Formula; Space group; System; Functional; Remark; Result
wurtzite-structure Al₀.₇₅Sc₀.₂₅N with 6.25% anion-site occupancy by oxygen and 2.08% charge-compensating metal-site vacancies; -; film orientation (0001), -2% biaxial strain, single quasi-random Al₃₅Sc₁₂N₄₅O₃ supercell, mono-domain; DFT-r2SCAN; not checked against measurements; "elastic constant C11 338 GPa; elastic constant C12 161 GPa; elastic constant C13 123 GPa; elastic constant C33 301 GPa; elastic constant C44 88 GPa"
clean ruthenium (0001) surface; -; "HfCl4 adsorbed on a full inhibitor layer of N,N-dimethylaniline (bound by PhNMe2 → C8H10N* + ½ H2; 1.9 per nm²), 1.57 nm² supercell, gas pressure 10 Pa"; transition-state theory on rev-vdW-DF2//r²SCAN+rVV10; "not checked against measurements; with estimated vibrations"; log10 of the fractional coverage of physisorbed or chemisorbed intact molecules in equilibrium with the gas at 250 °C, not counting reactions -8.5
HfO2 on GaN(0001); -; "O atom (bonded to 1 Ga at 1.91 Å and 2 Hf at 2.08 to 2.19 Å; 1.0 Å into the amorphous HfO2 from the interface at the Ga face (0001) of GaN) in a stack"; HSE06 ΔSCF; "atoms' shifts narrowly missed their lab check; one small model of the interface"; oxygen 1s binding energy minus its average over the interior of the amorphous HfO₂ layer 0.26 eV
V(NEtMe)4 adsorbed on bare Cu(111); -; associative (non-dissociative) adsorption at 0.67 nm⁻²; vdW-DF2; the same calculation in r2SCAN+rVV10 missed its lab check; adsorption energy, defined as E(adsorbate/surface) − E(surface) − E(free adsorbate) -0.86 eV
β-gallium oxide; -; point defect Te_O, at the O site with 3 Ga neighbors (average distance 1.91 Å), spin moment 0 μB in the +4 charge state and 1 μB in the +3 charge state; HISS; "the same atoms are lower as another defect; a lower electronic state was found; one charge is never the lowest (negative U); one vibration describes it poorly; an unsure charge correction; such values missed their lab check"; "Huang–Rhys factor in charge state +4, starting from the geometry of charge state +3 43; ħω_eff, charge state q = +4, along the +4/+3 configuration coordinate 48 meV; ħω_eff, charge state q = +3, along the +4/+3 configuration coordinate 33 meV"
F on O's site in amorphous InGaZnO4; -; mean over sites, Fermi level at the conduction band minimum, against ½F2 and ½O2; DFT-r2SCAN; "a learned potential made the glass; not checked against measurements; some sites trap no further electrons"; formation energy at charge +1 -1.04 eV
fluorinated m-HfO₂(1̄11) slab with 18.3 F atoms per nm² of surface; -; "C atom (bonded to O and 2 C; one of 2 alike) of intact adsorbed hexafluoroacetylacetone (enol), θ = 0.76 nm⁻²"; r²SCAN on r²SCAN+rVV10 geometries; "the surface is metastable, as it has a lower form; a bond of the surface opens"; "C Bader charge (ground state) 0.64 e; net Bader charge of the core-ionized carbon atom, core-hole charge included -0.35 e; number of electrons gained by the adsorbate on core-hole formation from Bader analysis, which overestimates the charge transfer 0.10; max–min spread in initial-state C 1s chemical shifts among like atoms 0.15 eV"
amorphous In-Ga-Zn oxide (In:Ga:Zn = 4:2:3); -; "In atom (bonded to 4 O; to 5 O without the defect; 3.84 Å from the defect) at an O vacancy holding one H (charge +1; as H on metal; the missing O was bonded to 1 In, 1 Ga and 2 Zn; nearest metals Ga at 1.7 Å, Zn at 2.1 Å, In at 2.5 Å, Zn at 2.8 Å and Zn at 3.5 Å)"; HSE06 on r²SCAN geometries; "such values missed their lab check, which had only other elements; a learned potential made the glass"; ¹¹⁵In nuclear quadrupole coupling constant (C_Q) 282 MHz
orthorhombic Ti₃Pt₅ intermetallic; Ibam; r2SCAN cell and atomic positions, with b > c > a; DFT-r2SCAN; -; "ρλ along the a axis at constant λ 16.6 ×10⁻¹⁶ Ω m²; ρ₀λ product along b (constant mean free path approximation) 27.5 ×10⁻¹⁶ Ω m²; (ρ₀λ)_c, constant mean free path 20.6 ×10⁻¹⁶ Ω m²; product of bulk resistivity and electron mean free path ρ_0λ (constant λ, conductivity averaged over directions) 20.7 ×10⁻¹⁶ Ω m²"
zinc-blende AlAs; F-43m; La on Al's site, neutral; HSE06 (partly with r²SCAN force constants) + T-matrix and Boltzmann transport; "the same calculation in r2SCAN missed its lab check; from a small supercell, whose images affect the defect strongly"; "lattice contribution to the thermal conductivity at 300 K with 1 × 10¹⁷ defects per cm³ 99.2 W m-1 K-1; κ_lat(300 K) at a defect concentration of 1×10¹⁸ cm⁻³ 93.3 W m-1 K-1; lattice thermal conductivity at 300 K for a defect concentration of 1 × 10¹⁹ cm⁻³ 67.3 W m-1 K-1; lattice thermal conductivity at 300 K for a defect concentration of 1 × 10²⁰ cm⁻³ 25.8 W m-1 K-1; 300 K lattice thermal conductivity at a defect density of 1E21 cm-3 7.13 W m-1 K-1"
TiN(100) (clean surface); -; "bis(cyclopentadienyl)dihydridomolybdenum adsorbed on a full inhibitor layer of bis(dimethylamino)dimethylsilane (bound by SiMe2(NMe2)2 → SiC4H12N* + C2H6N*; 1.1 per nm²), less one molecule per cell,, in-plane cell area 1.78 nm²"; r²SCAN+rVV10; not checked against measurements; adsorption energy for molecular (undissociated) adsorption, negative if favourable -2.07 eV
trigonal silica; P3₁21; alpha-quartz, compressed in the [101̄0] direction with the remaining stresses relaxed to zero; DFT-r2SCAN; -; "strain energy at 0.8% compressive strain 0.2 meV per atom; strain energy at 2% compressive strain 1.3 meV per atom; strain energy at 4% compressive strain 5.3 meV per atom; strain energy at 6% compressive strain 12.2 meV per atom; strain energy at 8% compressive strain 22.4 meV per atom; strain energy at 10% compressive strain 36.2 meV per atom"